AlSb (F4̄3m), gap: HSE06, wavelength: 589, thickness: 500 by r²SCAN+rVV10 with independent particles and HSE06's gap, at 589 nm -> index of refraction at λ = 589 nm (if hν is below the direct bandgap) 3.69, birefringence at 589 nm (if below the direct band gap) 0.000
vesignieite BaCu₃V₂O₈(OH)₂ (C2/m) by r²SCAN -> largest atomic magnetic moment 0.68 μ_B, magnetisation μ0M 0.00 T, E(lowest non-FM order) − E(FM) -13 meV per magnetic atom